{"formula": "spinel ZnIn2O4", "sg": "Fd-3m", "case": "neutral In vacancy, 28-atom cell, from the pure elements", "xc": "GGA-PBE", "defect formation enthalpy ΔHf [eV]": 7.7}
{"formula": "MgN₂Sn", "sg": "P6̄m2", "case": "neutral tin vacancy (V_Sn), 32-atom cell, chemical potentials of the pure elements", "xc": "GGA-PBE", "defect formation enthalpy ΔHf [eV]": 5.9}
{"formula": "PdPtSbBi", "sg": "P3m1", "case": "neutral Sb vacancy, 36-atom cell, from the pure elements", "xc": "MACE-MPA-0 (machine-learned potential)", "defect formation enthalpy ΔHf [eV]": 1.6}
{"formula": "InN₈Sc₄Y₃", "sg": "Pmmm", "case": "neutral yttrium vacancy (V_Y) (site 2 of 3), 32-atom cell, chemical potentials of the pure elements", "xc": "r²SCAN+rVV10", "remark": "doubtful", "defect formation enthalpy ΔHf [eV]": 10.0}